Computed values

Ag_Ni at the Σ5(310)[001] STGB in NiAl (CsCl structure), solute coverage 3.86 atoms/nm²
functional: LAK + Landauer transport
remark: the same calculation in r2SCAN missed its lab check on pure metals' clean boundaries; may not be converged
solute contribution to the specific grain boundary resistance: 0.151 fΩ m²
ASR (area-specific resistance): 0.745 fΩ m²
electron reflection coefficient R (mean): 42.7 %
Landauer conductance per unit cross-sectional area: 0.5721 ×10¹⁵ S/m²

interstitial C at the asymmetric 86° grain boundary (8 -9 1 5)/(4 -3 -1 -15) in hcp Ru, site ranked 35 of 84 from the most stable by a learned potential, 0.97 solute atoms per nm²
functional: PBEsol + Landauer transport
remark: the same calculation in r2SCAN missed its lab check on pure metals' clean boundaries
solute contribution to the specific grain boundary resistance: 0.051 fΩ m²
ASR (area-specific resistance): 0.867 fΩ m²
mean electron reflection probability for incidence from the (8 9̄ 1 5) grain: 55.7 %
mean electron reflection probability for incidence from the (4 3̄ 1̄ 1̄5) grain: 61.4 %
Landauer conductance per unit cross-sectional area: 0.6760 ×10¹⁵ S/m²

asymmetric Σ75 boundary between bcc Mo grains with (3 4̄ 0) and (2 1̄1 10) boundary planes, misorientation 52.2°, with an interstitial O atom, stability rank 135 (of 142 sites, from the most stable down) by ML interatomic potential, 0.67 solute atoms per nm² of area
functional: r2SCAN + Landauer transport
remark: this method missed its lab check on pure metals' clean boundaries
solute contribution to the specific grain boundary resistance: 0.045 fΩ m²
ASR (area-specific resistance): 0.990 fΩ m²
mean electron reflection probability for incidence from the (3 4̄ 0) grain: 54.2 %
mean electron reflection probability for incidence from the (2 1̄1 10) grain: 53.5 %
Landauer conductance per unit cross-sectional area: 0.5439 ×10¹⁵ S/m²

S at the Σ3 (111)[1-10] symmetric tilt grain boundary (coherent twin) in fcc Cu, substituting for Cu, 6.02 solute atoms per nm²
functional: LAK + Landauer transport
remark: the same calculation in r2SCAN missed its lab check on pure metals' clean boundaries; the solute hardly binds there; the solute's site lies off the boundary plane; may not be converged
solute contribution to the specific grain boundary resistance: 0.611 fΩ m²
ASR (area-specific resistance): 0.636 fΩ m²
electron reflection coefficient R (mean): 41.5 %
Landauer conductance per unit cross-sectional area: 0.6527 ×10¹⁵ S/m²

Cl at the Σ11 (113)[11̄0] symmetric tilt grain boundary in fcc Rh, Rh-site substitution, solute areal density 2.78 nm⁻²
functional: r2SCAN + Landauer transport
remark: this method missed its lab check on pure metals' clean boundaries
solute contribution to the specific grain boundary resistance: 0.133 fΩ m²
ASR (area-specific resistance): 0.327 fΩ m²
electron reflection coefficient R (mean): 43.6 %
Landauer conductance per unit cross-sectional area: 1.333 ×10¹⁵ S/m²

S on Ti sites of the (131) twin boundary in the C54 polymorph of TiSi₂, solute coverage 2.74 nm⁻², axes a < b < c
functional: PBEsol + Landauer transport
remark: the same calculation in r2SCAN missed its lab check on pure metals' clean boundaries; the solute changed the boundary's structure; may not be converged
solute contribution to the specific grain boundary resistance: 0.16 fΩ m²
ASR (area-specific resistance): 2.08 fΩ m²
electron reflection coefficient R (mean): 56.4 %
Landauer conductance per unit cross-sectional area: 0.2713 ×10¹⁵ S/m²

Ta_Al at the Σ5(310)[001] STGB in RuAl (CsCl structure), solute coverage 3.55 atoms/nm²
functional: PBEsol + Landauer transport
remark: the same calculation in r2SCAN missed its lab check on pure metals' clean boundaries; the solute hardly binds there; the solute's site lies off the boundary plane; may not be converged
solute contribution to the specific grain boundary resistance: 0.15 fΩ m²
ASR (area-specific resistance): 2.39 fΩ m²
electron reflection coefficient R (mean): 75.8 %
Landauer conductance per unit cross-sectional area: 0.3171 ×10¹⁵ S/m²

W-decorated Σ5 (210)[001] symmetric tilt GB in face-centred cubic Ir, Ir-site substitution, solute areal density 1.21 nm⁻²
functional: LAK + Landauer transport
remark: the same calculation in r2SCAN missed its lab check on pure metals' clean boundaries; may not be converged
solute contribution to the specific grain boundary resistance: 0.076 fΩ m²
ASR (area-specific resistance): 0.561 fΩ m²
electron reflection coefficient R (mean): 53.1 %
Landauer conductance per unit cross-sectional area: 0.9475 ×10¹⁵ S/m²

interstitial O solute at the (101) twin interface in NiSi with the MnP structure, solute coverage 0.99 atoms/nm²
functional: PBEsol + Landauer transport
remark: the same calculation in r2SCAN missed its lab check on pure metals' clean boundaries; a lower structure may exist; may not be converged
solute contribution to the specific grain boundary resistance: 0.33 fΩ m²
ASR (area-specific resistance): 1.93 fΩ m²
electron reflection coefficient R (mean): 55.0 %
Landauer conductance per unit cross-sectional area: 0.2846 ×10¹⁵ S/m²

B on the Si site at the Σ11 (113)[11̄0] symmetric tilt grain boundary of fluorite-structured CoSi₂, solute coverage 1.07 atoms/nm²
functional: LAK + Landauer transport
remark: the same calculation in r2SCAN missed its lab check on pure metals' clean boundaries; may not be converged
solute contribution to the specific grain boundary resistance: -0.2 fΩ m²
ASR (area-specific resistance): 1.87 fΩ m²
electron reflection coefficient R (mean): 59.7 %
Landauer conductance per unit cross-sectional area: 0.3200 ×10¹⁵ S/m²

Cu-substituted (112)[11̄0] STGB (Mo site) of C11b MoSi₂, solute coverage 4.89 atoms/nm²
functional: PBEsol + Landauer transport
remark: the same calculation in r2SCAN missed its lab check on pure metals' clean boundaries; the functionals differ widely on the added resistance; may not be converged; sensitive to the cell, as the crystal has few channels
solute contribution to the specific grain boundary resistance: 10.0 fΩ m²
ASR (area-specific resistance): 23.7 fΩ m²
electron reflection coefficient R (mean): 77.4 %
Landauer conductance per unit cross-sectional area: 0.03263 ×10¹⁵ S/m²